First-principles data

| Compound | System | Functional | Remark | Result |
|---|---|---|---|---|
| interfacial O vacancy in the SiO₂/Si(001) model 2 | 1.4 Å into the Si from interface 1, total charge 0, reaction: Si-Si + H2 → Si-H + H-Si | r2SCAN+rVV10 | one path at one site in one model; may include a change elsewhere in the stack; not checked against measurements | reverse barrier 1.77 eV |
| unsaturated bond on a C atom bonded to three Si atoms, close to the interface of SiO₂ on the polar faces of 4H-SiC, model 4 | 0.8 Å into the 4H-SiC from interface 2, the C face, (000-1), of 4H-SiC against SiO2, total charge 0, reaction: C• + H2 → C-H + H | LC-ωPBE | one path at one site in one model; the products have a lower arrangement; the same calculation in HSE06 missed its lab check | reverse barrier 0.62 eV |
| 4H-SiC(0001), with one OH on each top Si atom | etch step (*C)3Si(OH) + HBr(g) → (*C)3SiBr + H2O(g) (HBr replacing OH), 0.98 nm² cell | HSE06-D3(BJ)//r2SCAN+rVV10 | r2SCAN+rVV10 missed its lab check on barriers; a higher saddle may lie on the way; on the hexagonally stacked one of this polytype's two terraces; the saddle covers only a later part of the step; the saddle covers only part of the step; the saddle may be that of another motion | reverse barrier (from the adsorbed products) 2.33 eV |
| a Ga dangling bond (backed by two As and one O) near the interface of Al2O3 on Ga-terminated GaAs(001) | 0.8 Å into the GaAs from interface 1, the upper cation-terminated (001) face of GaAs against Al2O3, total charge 0, reaction: Ga-H + HF → Ga-F + H2 | HISS | one path at one site in one model; a doubtful saddle; no saddle lies above both ends; the products have a lower arrangement; not checked against measurements | reverse barrier 1.19 eV |
| a Si dangling bond (backed by three O) near the interface of SiO2 on Si0.75Ge0.25(110) strained to Si | 4.3 Å into the amorphous SiO2 from interface 2, total charge 0, reaction: Si• + NH3 → Si-NH2 + H | r2SCAN | one path at one site in one model; the bonds that change differ from those named; an end point may not be fully relaxed; the products have a lower arrangement; not checked against measurements | reverse barrier 0.26 eV |
| near-interface regular oxygen atom, a-HfO₂ on a-InGaZnO₄ | 4.1 Å into the amorphous InGaZnO4 from interface 2, total charge +1, reaction: O-H → H on another O, sought towards the channel's middle | HSE06 | one path at one site in one model; the end is hardly a minimum; the products have a lower arrangement; not checked against measurements | reverse barrier 0.00 eV; reaction energy (final less initial state) 0.68 eV |
| Ge(100)-(2×1) surface with one OH and one H per dimer (all OH on the same side of the dimer row) | etch step (*Ge)2(*GeH)Ge(OH) + HCl(g) → (*Ge)2(*GeH)GeCl + H2O(g) (HCl replacing OH), at the Ge that starts bonded to O at 1.80, Ge at 2.44, Ge at 2.45 and Ge at 2.52 Å, whose 1.80 Å bond breaks, 1.28 nm² cell | HSE06-D3(BJ)//r2SCAN+rVV10 with a CCSD(T) cluster correction | r2SCAN+rVV10 missed its lab check on barriers; a higher saddle may lie on the way; the saddle covers only a later part of the step; the saddle covers only part of the step | reverse barrier (from the adsorbed products) 0.79 eV |
| a regular O atom near the interface of amorphous HfO2 on amorphous In3GaZn2O8 | 0.4 Å into the amorphous HfO2 from interface 1, total charge +1, reaction: O-H → H on another O, sought towards the channel's middle | r2SCAN | one path at one site in one model; not checked against measurements | reverse barrier 0.36 eV |